{"formula": "Ga2Al3As4P", "sg": "R3m", "xc": "r2SCAN meta-GGA", "remark": "without LO-TO splitting", "highest zone-center phonon frequency [cm⁻¹]": 439}
{"formula": "La2Au3Ag", "sg": "Pmm2", "xc": "r2SCAN meta-GGA", "density [g/cm³]": 11.05, "mean distance to the nearest neighbour [Å]": 2.912, "lattice constant a [Å]": 3.749, "lattice constant b [Å]": 4.730, "lattice constant c [Å]": 8.275, "mean distance from the Ag site to its 3 nearest neighbours [Å]": 2.720}
{"formula": "BaSr2As2", "sg": "P-3m1", "xc": "r2SCAN meta-GGA", "mean electron effective mass [electron masses]": 0.67}
{"formula": "In2Ga2PAs3", "sg": "Fmm2", "xc": "r2SCAN meta-GGA", "volume [Å³ per atom]": 24.8}
{"formula": "Mg3Cd3S5Se", "sg": "P3m1", "xc": "PET-OMAD-S (machine-learned potential)", "bulk modulus [GPa]": 56}
{"formula": "Ag3NO3Se", "sg": "R3c", "xc": "AM05", "volume [Å³ per atom]": 15.2}
{"formula": "ordered GeS0.4Se0.6", "sg": "I4/mmm", "xc": "MACE-MPA-0 (machine-learned potential)", "volume [Å³ per atom]": 21.8}
{"formula": "SrCaCdAsSb", "sg": "Cmc21", "case": "under uniaxial strain of +1% in the [100] direction", "xc": "HSE06 hybrid DFT", "lattice constant a [Å]": 4.567, "lattice constant b [Å]": 17.15, "lattice constant c [Å]": 7.603, "density [g/cm³]": 4.872, "mean distance to the nearest neighbour [Å]": 2.893, "shortest distance from Sb to its first shell of neighbours [Å]": 2.941}